| crystal | space group | system | method | remark | emission FWHM at 300 K for electron capture in charge state 0 [eV] |
|---|---|---|---|---|---|
| ZnGaON | Pca2<sub>1</sub>, no. 29 | Li atom occupying a Zn lattice site | r²SCAN with HSE06 band edges | further charges may be stable | 0.53 |
| brownmillerite-type Sr<sub>2</sub>In<sub>2</sub>O<sub>5</sub> | - | Li atom occupying a Sr lattice site | r²SCAN with HSE06 band edges | further charges may be stable | 0.56 |